Sc6Bi2SbS3 (C2/m), on the lattice of Sc6Bi2SbSe3 / DFT-r2SCAN / avg. NN distance r_NN: 2.785 angstrom / average distance from the S site to its 6 nearest neighbors: 2.733 angstrom
Sc₃Ga₂Al₃P₈ (Cmm2), +1.6% biaxial (001) strain at constant perpendicular cell length / DFT-r2SCAN / avg. NN distance r_NN: 2.438 angstrom / shortest center-to-vertex distance in the Al coordination polyhedron: 2.401 angstrom / longest Al bond length in the first coordination shell: 2.413 angstrom
CaAgTeBr (R-3m), fixed CaAgTeI cell / HSE06+D3 / avg. NN distance r_NN: 2.919 angstrom / average distance from the Br site to its 3 nearest neighbors: 2.981 angstrom
brookite TiO₂, +4.5% shear deformation between [010] and [001] / DFT-r2SCAN / avg. NN distance r_NN: 1.884 angstrom / shortest center-to-vertex distance in the O coordination polyhedron: 1.867 angstrom / longest O bond length in the first coordination shell: 2.125 angstrom
beta-As₂Te₃ (R-3m), +2.25% biaxial (0001) strain at constant perpendicular cell length / HSE06+D3 / avg. NN distance r_NN: 2.862 angstrom / shortest center-to-vertex distance in the Te coordination polyhedron: 2.830 angstrom / longest Te bond length in the first coordination shell: 2.987 angstrom
Ta₄RhFe₃ (P4/mmm), +0.75% shear deformation between [100] and [001] / DFT-PBEsol / avg. NN distance r_NN: 2.632 angstrom / shortest center-to-vertex distance in the Fe coordination polyhedron: 2.616 angstrom / longest Fe bond length in the first coordination shell: 2.693 angstrom
Sr₆In₂O (Fm-3m), under uniaxial strain of +1% in the [111] direction, other dimensions fixed / DFT-r2SCAN / avg. NN distance r_NN: 2.846 angstrom / shortest center-to-vertex distance in the Sr coordination polyhedron: 2.580 angstrom / longest Sr bond length in the first coordination shell: 2.580 angstrom
PbAg₂C₂O₆ (P-3), fixed CaAg₂C₂O₆ cell / r2SCAN+rVV10 / avg. NN distance r_NN: 1.568 angstrom / average distance from the Pb site to its 6 nearest neighbors: 2.470 angstrom
SiP₂ (Pa-3), fixed GeP₂ cell / DFT-r2SCAN / avg. NN distance r_NN: 2.288 angstrom / average distance from the Si site to its 6 nearest neighbors: 2.512 angstrom
TiVN₂ (C2/m), under uniaxial strain of +1.5% in the [001] direction, other dimensions fixed / DFT-r2SCAN / avg. NN distance r_NN: 2.031 angstrom / shortest center-to-vertex distance in the Ti coordination polyhedron: 2.028 angstrom / longest Ti bond length in the first coordination shell: 2.174 angstrom
MnCo₂Si (Fm-3m), fixed MnRh₂Si cell / DFT-r2SCAN / avg. NN distance r_NN: 2.578 angstrom / average distance from the Co site to its 8 nearest neighbors: 2.578 angstrom
Sr₄In₃Al (Pmm2), +3.6% shear deformation between [100] and [001] / DFT-r2SCAN / avg. NN distance r_NN: 3.227 angstrom / shortest center-to-vertex distance in the Al coordination polyhedron: 2.966 angstrom / longest Al bond length in the first coordination shell: 2.966 angstrom